With r²SCAN, we obtain for V6CoRh (Pm-3) a density of states within about 0.4 eV of the Fermi level of 0.910 states/eV per atom. Calculations on MgHf3N (Cmcm) with r²SCAN yield a volume of 17.7 Å³ per atom.